Calculated properties

| formula | symmetry | system | theory | result |
|---|---|---|---|---|
| ordered PdPtBr₃.₅Cl₀.₅ | - | 2D sheet | hybrid DFT (HSE06) | ionization potential (IP) 6.92 eV |
| cubic ordered Cs₀.₂₅K₀.₇₅Cl | #221 | neutral V_Cl defect (next to 6 K), simulation box of 32 atoms | PBE+D3 | net spin magnetization integrated over the cell 1 μ_B; largest atomic spin magnetic moment 0.203 μ_B |